DFT results

1. orthorhombic MgZn<sub>2</sub>O<sub>3</sub>(010) surface [Imm2, orthorhombic], d<sub>slab</sub> = 14.5 Å: DFT (r2SCAN) surface energy 1.18 J m-2
2. α-PbF2 [Pnma], (010) surface, 3.9 Å film: DFT-LDA (remark: doubtful: it includes the strain energy of another functional's geometry) surface energy 0.32 J m-2
3. Nb4PBr [P4mm], (110) surface, 4.8 Å film: DFT (PBE) surface energy 0.99 J m-2
4. tetragonal MnGaGe(100) surface [P4/nmm, tetragonal], d<sub>slab</sub> = 5.9 Å: DFT (r2SCAN) (remark: doubtful: it includes the strain energy of another functional's geometry) surface energy 1.08 J m-2
5. α-HGaO2 [Pnma], (010) surface, 4.5 Å film: DFT-LDA (remark: doubtful: it includes the strain energy of another functional's geometry) surface energy 2.13 J m-2
6. cubic HfCoSi(110) surface [F-43m, cubic], d<sub>slab</sub> = 6.1 Å: PET-OMat-S (machine-learned potential) surface energy 1.68 J m-2
7. MnP-type PtGe(001) surface, d<sub>slab</sub> = 9.1 Å: SevenNet-l3i5 (machine-learned potential) surface energy 0.88 J m-2
8. trigonal ordered Al<sub>0.5</sub>Ga<sub>0.5</sub>N(11-20) surface [P3m1, trigonal], d<sub>slab</sub> = 7.9 Å: PET-MAD-S 1.6 (machine-learned potential) surface energy 2.18 J m-2
9. trigonal Fe<sub>2</sub>Si(10-10) surface [P-3m1, trigonal], d<sub>slab</sub> = 13.5 Å: MACE-MPA-0 (machine-learned potential) surface energy 2.27 J m-2
10. orthorhombic AuIn<sub>4</sub>(001) surface [Ccce, orthorhombic], d<sub>slab</sub> = 9.6 Å: DFT (PBEsol) surface energy 0.70 J m-2
11. L12 LaPd<sub>3</sub>(111) surface [Pm-3m, cubic], d<sub>slab</sub> = 12.2 Å: DFT (r2SCAN) surface energy 1.21 J m-2
12. CsCl-type MgAu(110) surface, d<sub>slab</sub> = 6.9 Å: EAM (force field) surface energy 0.77 J m-2
13. tetragonal RuAl<sub>2</sub>(110) surface [I4/mmm, tetragonal], d<sub>slab</sub> = 17.8 Å: DFT (PBEsol) (remark: doubtful: it includes the strain energy of another functional's geometry) surface energy 1.97 J m-2
14. hexagonal HfWN<sub>2</sub>(11-20) surface [P-6m2, hexagonal], d<sub>slab</sub> = 4.4 Å: DFT (PBE) surface energy 2.47 J m-2
15. δ′-NbN(10-10) surface, d<sub>slab</sub> = 7.7 Å: optB88-vdW (remark: doubtful: it includes the strain energy of another functional's geometry) surface energy 2.50 J m-2
16. hexagonal MoRu(11-20) surface [P-6m2, hexagonal], d<sub>slab</sub> = 9.6 Å: PET-OMat-S (machine-learned potential) surface energy 2.57 J m-2
17. NbAs2 [C2/m], (110) surface, 9.3 Å film: MS2 (remark: doubtful: it includes the strain energy of another functional's geometry) surface energy 1.54 J m-2
18. rhombohedral LiGaAsI(11-20) surface [R3m, rhombohedral], d<sub>slab</sub> = 10.4 Å: DFT (r2SCAN) (remark: doubtful: it includes the strain energy of another functional's geometry) surface energy 0.40 J m-2
19. trigonal MgCd<sub>2</sub>O<sub>3</sub>(10-10) surface [P-3m1, trigonal], d<sub>slab</sub> = 8.4 Å: DFT (PBEsol) surface energy 2.19 J m-2
20. orthorhombic ordered Zr<sub>0.5</sub>Ti<sub>0.5</sub>Si(010) surface [Pmn2<sub>1</sub>, orthorhombic], d<sub>slab</sub> = 20.3 Å: DFT (PBE) surface energy 2.41 J m-2
21. rhombohedral ordered Mg<sub>0.5</sub>Zn<sub>0.5</sub>Te(11-20) surface [R3m, rhombohedral], d<sub>slab</sub> = 11.0 Å: MACE-MPA-0+D3(BJ) (machine-learned potential) surface energy 0.43 J m-2
22. CdSb-type ZnSb(001) surface, d<sub>slab</sub> = 4.0 Å: PET-OMat-S (machine-learned potential) surface energy 0.29 J m-2
23. HfZrTi2N4 [R-3m], (11-20) surface, 4.7 Å film: DFT (PBE) surface energy 2.71 J m-2
24. orthorhombic ordered Hf<sub>0.5</sub>Zr<sub>0.5</sub>Si<sub>2</sub>(100) surface [Pmma, orthorhombic], d<sub>slab</sub> = 3.7 Å: MACE-MPA-0 (machine-learned potential) surface energy 1.60 J m-2